Simulation summary

r2SCAN meta-GGA predicts that Ag3Fe5NiPt in Pmm2 has a near-Fermi-level density of states (DOS, window half-width ≈ 0.4 eV) of 0.610 states/eV per atom, an electron spin polarization in an energy window around E_F of -57.29 % and a maximum local spin moment of 3.094 μB.
r2SCAN meta-GGA predicts that the CuNiSb2(11-20) surface in P-3m1 (6.1 Å film) has a near-Fermi-level density of states (DOS, window half-width ≈ 0.2 eV) of 0.490 states/eV per atom.
HSE06 hybrid DFT predicts that the Bi2InTi5(100) surface in I4/mcm (10.6 Å film) has a calculated energy band gap of 0.00 eV.
HSE06 hybrid DFT predicts that Co substituting for Sb (site 3 of 3) in hexagonal Sb2Te in P-3m1 (1 in 24) has a near-Fermi-level density of states (DOS, window half-width ≈ 0.4 eV) of 0.225 states/eV per atom.